DFT results

Bi₂Te₃ in R-3m, (0001)-oriented surface, tetradymite structure, 21.0 Å slab, relaxed in the 1×1 cell, cut between atomic planes 2.97 Å apart, with Te outermost on both sides, for the Bi atom 1.71 Å below the outermost atom / r²SCAN+rVV10 / out-of-plane displacement Δz from the bulk site (positive outward) 0.01 Å / lateral displacement relative to the bulk-terminated position 0.00 Å / net Bader charge 0.78 e / shortest bismuth-tellurium distance 3.06 Å
Co in P6₃/mmc, surface step with line direction [-12-10] on the (10-10) plane, one-layer step derived from non-reconstructed vicinal (20-21), 7.9 Å terraces capped by a narrowly spaced plane pair, energetically preferred edge termination at the PBEsol level, its lowest-coordination site being Co with 8 nearest neighbors, mean value for Co atoms having 8 neighbors inside a 2.92 Å radius / PBEsol / outward displacement from the bulk position normal to the vicinal surface -0.08 Å / average bond length change relative to bulk -1.1 % / occupied d-band center relative to the Fermi level -2.02 eV / atomic magnetic moment 1.75 μB
NiSi in Pnma, (110)-oriented surface, MnP prototype, axis choice b < a < c, 16.8-Å slab relaxed in a 1×1 surface cell, corrugated cleavage surface whose halves interlock by 0.40 Å, Si termination on each side, Si at a depth of 0.61 Å below the outermost atom / r2SCAN / out-of-plane displacement Δz from the bulk site (positive outward) 0.09 Å / lateral displacement relative to the bulk-terminated position 0.10 Å / net Bader charge 0.38 e / shortest silicon-nickel distance 2.242 Å